polar orthorhombic hafnium dioxide (space group Pca21, no. 29), Al_{Hf}-Y_{Hf} associate, most favourable atomic arrangement for each defect charge | DD-r2SCAN (remark: not checked against measurements) | minimum principal component of the elastic dipole tensor for q = 0 (positive = expansive): 4.5 eV | P2 (q = 0), elastic dipole tensor eigenvalue with P1 ≤ P2 ≤ P3 (positive for expansion): 11.5 eV | maximum eigenvalue of the elastic dipole tensor Pij for q = 0 (positive = expansive): 13.2 eV